Simulation summary

Formula, Symmetry, System, Method, Result
CoPd2Pt, R3m, -, EAM (force field), cell volume per atom 13.9 A^3/atom
Mg4La2PdAu, Amm2, "Pt substituting for Au, 1 in 4", HISS, "near-Fermi-level density of states (DOS, window half-width ≈ 0.4 eV) 0.462 states/eV per atom"